Computed values

GGA-PBE predicts that WP2 (C2/m) has a ΔE_f of -0.38 eV per atom.
GGA-PBE predicts that Cr3O (P-31c) (remark: doubtful: it includes the strain energy of another functional's geometry) has a ΔE_f of -0.37 eV per atom.